Calculated properties

- the gas-phase reaction La(OEt)3 → La(OH)(OEt)2 + C2H4: transition-state theory on ωB97M-V//PBE0-D3(BJ) (remark: not checked against measurements) log10 of the high-pressure-limit rate constant in s⁻¹ at 200 °C -16.8, log10 of the high-pressure-limit rate constant in s⁻¹ at 300 °C -11.4, log10 of the high-pressure-limit rate constant in s⁻¹ at 400 °C -7.7
- AlH* dissociation to Al* and H* on the W(110) surface: RPBE//rev-vdW-DF2 (remark: this method puts whole depositions too far uphill) reaction energy for separately adsorbed reactants and products -0.36 eV
- fluorine at the coincidence-lattice interface of rhodium (111) with the oxygen-terminated (0001) face of α-quartz SiO2, substituting on the most open Rh site, one solute atom per 0.81 nm², matched at 13:4 surface cells, rotated by 13.9°, SiO2 strained by -1.5% and -1.5%: DFT-r2SCAN (remark: not checked against measurements; an idealized interface, with no sites tried inside the SiO2; a lower, rearranged form isn't counted; the solute relaxes over 1 Å off that site) segregation energy ΔE_seg from a bulk Rh substitutional site (negative if bound) -2.71 eV
- bare Ru(0001), tetrakis(dimethylamido)hafnium adsorbed on a full inhibitor layer of hexafluoroacetylacetone (enol) (bound by Hhfac → C5HO2F6* + ½ H2; 2.5 per nm²), 1.57 nm² cell: transition-state theory on r2SCAN+rVV10 (remark: not checked against measurements; with estimated vibrations) Arrhenius activation energy for molecular desorption (250 °C) 0.76 eV, log10(A_des / s⁻¹) for molecular desorption at 250 °C 19.1, log10 k_des (k_des in s⁻¹) for desorption of the intact molecule at 150 °C 10.0, log10 k_des (k_des in s⁻¹) for desorption of the intact molecule at 250 °C 11.8, log10 k_des (k_des in s⁻¹) for desorption of the intact molecule at 350 °C 12.9
- the reaction CH3C(CH3)NCHC* → CH3C(CH2)NCHC* + H* on Si-terminated NiSi2(111): RPBE//rev-vdW-DF2 ETS − EIS, with the adsorbed reactant as initial state 0.71 eV
- hydrolysis of the Si–Ge bond in the SiGe cluster model SiH(GeH3)F-GeH3 by H2O in aqueous solution, 3 further explicit waters, in pure water, associative path: LC-ωPBE-D3(BJ)/SMD//B3LYP-D4 (remark: this method missed its lab check) relative Gibbs energy of the pre-reactive complex (25 °C, separated reactants as zero) 22.1 kJ/mol, Gibbs free energy of the first intermediate (adduct) relative to the separated reactants at 25 °C 66.3 kJ/mol, ΔG(isolated reactants → transition state 2) for cleavage of the Si–Ge bond at 25 °C 88.6 kJ/mol, ΔG(IM2) relative to isolated reactants (bond cleaved, new group on central atom, T = 25 °C) 84.2 kJ/mol, G_rel of the product complex (25 °C, reference: infinitely separated reactants) -68.1 kJ/mol
- the aqueous equilibrium [In(H2O)6]³⁺ + C5H7NO4²⁻ ⇌ [In(C5H7NO4)(H2O)3]⁺ + 3 H2O, ligand, in any protonation state: L-glutamate: r2SCAN-D4/SMD//B3LYP-D4 with no outer waters (remark: the same calculation in ωB97M-V/SMD missed its lab check; the method's mean absolute error on like measurements is 8.8 log units) log10 of the stability constant at 25 °C 29.0
- elemental silicon, complex formed by H in an interstitial position and Au at a substitutional site, charge 0, spin 1, about Cs symmetry, nucleus: Si with 1 H at 1.69 Å, 3 Si at 2.33 to 2.35 Å and 1 Au at 2.55 Å, 2.55 Å from the atom with the most spin: DFT-HSE06 (remark: the ground state is unsure; the isotropic part lacks core polarization) Si-29 contact hyperfine constant -2.89 MHz, A_dip(²⁹Si) (A∥ = A_iso + 2A_dip) -6.18 MHz
- IrAl(001)/BaTiO3(001)/IrAl(001) capacitor (P4mm film, Ir-terminated electrodes) under short-circuit boundary conditions, 16 cation planes thick, ending in TiO2 below and BaO above, CsCl-type IrAl strained to fit the film, abrupt single-domain model, polarized toward the top interface: spin-polarized r2SCAN+rVV10 on geometries relaxed without spin (remark: the same calculation in HSE06 missed its lab check; the electrode is strained by up to 6.2%) electron SBH at the interface on the tail side of the polarization vector 0.39 eV, electron barrier Φe at the interface with positive bound polarization charge 0.73 eV, hole Schottky barrier height with polarization pointing away from the interface 1.84 eV, Schottky barrier for holes ΦBp (P toward the contact) 1.50 eV
- SiH3OC(CH3)(CHC(CH3)(O)) adsorbed on the silicon-terminated (011) surface of PtSi (indexed with b < a < c): optB88-vdW//rev-vdW-DF2 (remark: the same calculation in rev-vdW-DF2 missed its lab check on binding energies; a lower, chelated state may have been missed) Gibbs adsorption energy within the harmonic approximation at 200 °C and 10 Pa -1.16 eV, Gibbs adsorption energy within the harmonic approximation at 300 °C and 10 Pa -0.86 eV, Gibbs adsorption energy within the harmonic approximation at 400 °C and 10 Pa -0.56 eV
- an O vacancy in amorphous InGaZnO4 of low density (5.24 g/cm³), 168-atom sample no. 8: HISS (remark: a learned potential made the glass; not checked against measurements) migration energy for long-range transport measured from the global-minimum site, charge state +2 1.83 eV
- gas-phase silyl group transfer between AlF3 and Si2H6 producing Al(SiH3)F2 and SiH3F: transition-state theory with Eckart tunneling on ωB97M-V//ωB97X-D3(BJ) (remark: not checked against measurements) high-pressure-limit log₁₀(reaction efficiency per collision) at 100 °C -14.9, high-pressure-limit log₁₀(reaction efficiency per collision) at 200 °C -12.7, high-pressure-limit log₁₀(reaction efficiency per collision) at 300 °C -11.3, high-pressure-limit log₁₀(reaction efficiency per collision) at 400 °C -10.2
- XeF2 on 4H-polytype SiC(0001) whose top Si atoms each carry one OH, coverage 1.02 per nm², intact: RPBE-D3//r2SCAN+rVV10 (remark: not checked against measurements; an idealized termination) adsorption energy, defined as E(adsorbate/surface) − E(surface) − E(free adsorbate) -0.23 eV
- O vacancy near the Al2O3/4H-SiC(0001) interface, 2.9 Å into the amorphous Al2O3 from interface 1, the Si face, (0001), of 4H-SiC against Al2O3, at a site bonded to 3 Al: DFT-HSE06 (remark: one site in one model; shallow levels aren't counted; includes a wider rearrangement of the stack; a lower structure may be missing) equilibrium charge state for EF = E_VBM of 4H-SiC 2 e, defect charge state with the Fermi level at the conduction band edge of 4H-SiC 0.00 e
- gaseous CF2ClBr, name: bromochlorodifluoromethane: ωB97X-D3(BJ) zero-point vibrational energy 0.347 eV, lowest normal-mode frequency (harmonic) 219 1/cm, highest harmonic vibrational frequency 1182 1/cm
- Al adatom layer on the (111) face of molybdenum, 1.2 nm² cell: rev-vdW-DF2 WF at 0.8 per nm² 4.33 eV, layer-averaged Bader charge of the adsorbates at a surface density of 0.8 nm⁻² 0.37 e, WF at 5.8 per nm² 4.72 eV, layer-averaged Bader charge of the adsorbates at a surface density of 5.8 nm⁻² 0.48 e, WF at 6.7 per nm² 4.64 eV, layer-averaged Bader charge of the adsorbates at a surface density of 6.7 nm⁻² 0.44 e
- IrAl (space group Pm-3m, No. 221): PBEsol + non-self-consistent spin-orbit coupling on rescaled r2SCAN geometries (remark: not checked against measurements) bulk Sharvin conductance per unit area in the [1-10] direction at 300 K 0.307 ×10¹⁵ S/m²
- SiO2(101) (α-cristobalite, 4.9 single silanols/nm²), band of the rock of SiH2 bonded to two O (mixed with the bend of OH bonded to Si; one mode per cell) at the reacting site after the step O-SiH3* + H2O → O-SiH2(OH)* + H2 (earlier: SiH3(NiPr2) binds at O-H and loses NiPr2 as HNiPr2), 1.6 nm² cell: DFT-PBEsol (remark: such values missed their lab check in r2SCAN+rVV10; the product may have lower forms) vibrational frequency in the harmonic approximation 634 1/cm
- reaction InF(NH2)(g) + e⁻ → InF⁺(g) + NH2⁻(g) + e⁻: ωB97M-V//ωB97X-D3(BJ) (remark: not checked against measurements) thermochemical threshold Eth(0 K) 10.15 eV
- Al-doped HfO2/SiO2 gate stack on Si(001), Al atom (bonded to 5 O at 1.80 to 2.06 Å; 1.7 Å into the amorphous HfO2 from the SiO2/HfO2 interface nearest the channel's upper face) in a stack: HSE06 ΔSCF (remark: atoms' shifts narrowly missed their lab check; one small model of the interface) EB(Al 2p) relative to the Si VBM, calibrated with one experimental line 75.13 eV
- aluminium nitride, H dopant on a N site, charge +2, no free-carrier scattering, 1e20 defects/cm³, averaged over directions: HSE06 (partly with r2SCAN force constants) + T-matrix and Boltzmann transport (remark: the same calculation in r2SCAN missed its lab check on dopants that give free carriers; the defect's scattering is probably a little low) κ_lat at 300 K with the defect modeled as a pure force-constant perturbation 165 W m⁻¹ K⁻¹
- gaseous ZrCpBr, name: bromo(cyclopentadienyl)zirconium: ωB97M-V//ωB97X-D3(BJ) ground-state spin multiplicity (2S + 1) 3
- reactant complex of the gas-phase reaction MoO2Br2 + SiH(OSiH3)3 → MoO2(Si(OSiH3)3)Br + HBr, singlet; second reactant: a molecular model of a hydride; surface modeled: silica: ωB97X-D3(BJ) ΔS(298 K, 1 bar) relative to separated reactants -190.4 J/(mol K), internuclear distance R(Mo–O) of the additional bond between the two reactant fragments 2.44 angstrom, Mayer bond order of the additional Mo–O bond between the two reactants 0.17, net charge of the first reactant fragment from Hirshfeld population analysis 0.02 e
- amorphous HfO2 with 6.7 OH per 100 Å² of surface, reaction [C5H13O2Si]* + Hf(NEtMe)4 → NEtMe* + [C5H13O2Si]Hf(NEtMe)3* (Hf(NEtMe)4 = tetrakis(ethylmethylamido)hafnium) at a full inhibitor layer of trimethoxy(propyl)silane (bound by Si(nPr)(OMe)3 + H* → SiC5H13O2* + CH4O; 2.5 per nm²), 1.19 nm² cell, gas at 10 Pa: transition-state theory on optB88-vdW//r2SCAN+rVV10 (remark: not checked against measurements; from a constrained structure, not a true saddle; one patch of a glass that a learned potential made; with estimated vibrations) Arrhenius activation energy at 250 °C, relative to the adsorbed state 2.62 eV, log10(k/s⁻¹) from the adsorbed state at 250 °C -15.8, log10 of the reactive uptake coefficient at 250 °C -27.2